According to r2SCAN, the point defect V_Cu^{0} in AgCdCuGeSe4 (I-4) has a M_tot(with vacancy) − M_tot(pristine) of 0.00 Bohr magnetons.